Calculated properties

When Pbam Bi2Al4O9(100) on P63/mmc WSe2(0001) is calculated with r2SCAN+rVV10, the W$_{sep}$ is 0.151 J/m², the minimum interfacial distance is 3.50 Å and the interface dipole potential step ΔV is 0.0899 eV.